First-principles data

gas-phase reaction TiCp(OtBu)3 → TiCp(OH)(OtBu)2 + Me2C=CH2 by r²SCAN-D4//PBE0-D3(BJ) (remark: not checked against measurements) => HTS − H_reactants at 298 K, single step 207.5 kJ mol⁻¹
gas-phase reaction AgEt → AgH + C2H4 by r²SCAN-D4//PBE0-D3(BJ) (remark: not checked against measurements) => HTS − H_reactants at 298 K, single step 226.2 kJ mol⁻¹
the gas-phase reaction SiI3N(C(CH3)(NCH3))(CH3) → CH3NC(CH3)NCH2 + SiHI3 by ωB97M-V//PBE0-D3(BJ) (remark: this method missed its lab check on main-group barriers) => transition-state enthalpy relative to reactants at 298 K, one step 242.4 kJ mol⁻¹
gas-phase reaction AlH2(CH3CH(CH3)O) → AlH3 + CH3C(CH3)O by ωB97M-V//PBE0-D3(BJ) (remark: this method missed its lab check on main-group barriers; the saddle lies below the separated products) => transition-state enthalpy relative to reactants at 298 K, one step 126.3 kJ mol⁻¹
gas-phase ligand exchange MoH2Cp2 + AlI3 → MoHCp2I + AlHI2 by PW6B95-D3(BJ)//ωB97X-D3(BJ) (remark: not checked against measurements; the saddle lies below the separated products) => enthalpy of activation at 298 K (singlet pathway, from separated reactants) 3.1 kJ mol⁻¹
the gas-phase reaction Pt(MeCp)(CH3)3 → Pt(CH3)2 + cyclo[C(CH3)CHCH(CH3)CHCH] by optB88-vdW//PBE0-D3(BJ) (remark: the same calculation in ωB97M-V missed its lab check on main-group barriers) => transition-state enthalpy relative to reactants at 298 K, one step 179.5 kJ mol⁻¹
gas-phase reaction SiH2Cl2 + H2O → SiHCl2(OH) + H2 by CCSD(T)//PBE0-D3(BJ) (remark: not checked against measurements; the barrier from the reactants' complex may be much higher) => enthalpy of activation at 298 K (one step, relative to separated reactants) 143.8 kJ mol⁻¹
gas-phase reaction SiCl(CH3)3 + cyclo[NHSiH2NHSiH2] → Si(CH3)3(cyclo[NSiH2NHSiH2]) + HCl, second reactant: a molecular model of a silazane ring of two Si; surface modeled: silicon nitride by PW6B95-D3(BJ)//ωB97X-D3(BJ) (remark: not checked against measurements; a structure keeps a stray imaginary mode) => enthalpy of activation at 298 K (singlet pathway, from separated reactants) 104.6 kJ mol⁻¹